Calculated properties

Co$_2$Ni in No. 63 / r²SCAN / DOS at E$_F$ 0.67 per eV per atom
Sc12Ni5Bi in Immm / r²SCAN / DOS at E$_F$ 0.79 per eV per atom
BaGa$_2$Sn$_3$ in No. 191 / r²SCAN / DOS at E$_F$ 0.42 per eV per atom
RuIrZn in No. 107 / r²SCAN / DOS at E$_F$ 0.68 per eV per atom
Ti$_3$Co$_2$Zn$_3$ in No. 189 / r²SCAN / DOS at E$_F$ 0.53 per eV per atom
NiAuAs2 in P-3m1 / r²SCAN / DOS at E$_F$ 0.38 per eV per atom
HoRuSi in No. 62 / r²SCAN / DOS at E$_F$ 0.74 per eV per atom
BaLa$_5$Se$_8$ in No. 82 / r2SCAN+rVV10 / DOS at E$_F$ 0.65 per eV per atom
BaZnSbF in No. 129 / r²SCAN / DOS at E$_F$ 0.067 per eV per atom
Y$_3$Zn$_{11}$ in No. 71 / r²SCAN / DOS at E$_F$ 0.41 per eV per atom
Li2Cu2UTe4 in C2/m, #12 / r2SCAN+rVV10 / DOS at E$_F$ 0.26 per eV per atom
Ca$_2$IrCdN in No. 123 / r²SCAN / DOS at E$_F$ 0.25 per eV per atom
Sr4TlSn3 in Pmm2 / r²SCAN / DOS at E$_F$ 0.26 per eV per atom
AuHg$_3$Br in No. 166 / r2SCAN+rVV10 / DOS at E$_F$ 0.16 per eV per atom
Bi$_2$CuIrO$_8$ in No. 65 / r2SCAN+U / DOS at E$_F$ 0.18 per eV per atom
NaLi$_3$Ge$_2$ in No. 62 / r²SCAN / DOS at E$_F$ 0.17 per eV per atom
Sc$_3$IrAu$_2$ in No. 123 / r²SCAN / DOS at E$_F$ 0.60 per eV per atom
Ca$_{11}$Mg$_9$Zn$_4$ in No. 65 / r²SCAN / DOS at E$_F$ 0.81 per eV per atom
Sr$_6$MgCu$_2$ in No. 71 / r²SCAN / DOS at E$_F$ 0.91 per eV per atom
Ti$_8$FeAu$_3$ in No. 123 / r²SCAN / DOS at E$_F$ 0.47 per eV per atom
La$_3$Y$_2$Co$_2$ in No. 12 / r²SCAN / DOS at E$_F$ 1.02 per eV per atom
Co$_5$Pt$_4$ in No. 139 / r²SCAN / DOS at E$_F$ 0.78 per eV per atom
In$_5$Ga$_2$Sn$_4$ in No. 12 / r²SCAN / DOS at E$_F$ 0.42 per eV per atom
Ag$_3$TeS in No. 148 / r²SCAN / DOS at E$_F$ 0.55 per eV per atom
Hf$_2$Hg in No. 139 / r²SCAN / DOS at E$_F$ 0.70 per eV per atom
ScMgSn in No. 129 / r²SCAN / DOS at E$_F$ 0.52 per eV per atom
TaNiSe$_2$ in No. 14 / r2SCAN+rVV10 / DOS at E$_F$ 0.26 per eV per atom
Rh5Pd in P4/mmm / r²SCAN / DOS at E$_F$ 1.49 per eV per atom
Sc2MgPd3 in P-3m1 / r²SCAN / DOS at E$_F$ 0.52 per eV per atom
Ca$_3$Pd$_2$Au$_7$ in No. 166 / r²SCAN / DOS at E$_F$ 0.33 per eV per atom
AgAuBr$_3$ in No. 2 / r2SCAN+rVV10 / DOS at E$_F$ 0.24 per eV per atom
MnCu$_5$Au$_4$ in No. 12 / r²SCAN / DOS at E$_F$ 0.29 per eV per atom